Computed values

compound; functional; remark; log10 of the desorption rate constant in s⁻¹ at 200 °C; log10 of the desorption rate constant in s⁻¹ at 300 °C; log10 of the desorption rate constant in s⁻¹ at 400 °C
adsorbed CH3Cl on silicon-terminated MoSi2(10-11) (hexagonal polymorph); detailed balance with unit sticking on rev-vdW-DF2; this method missed its lab check on binding energies; 11.1; 11.6; 11.9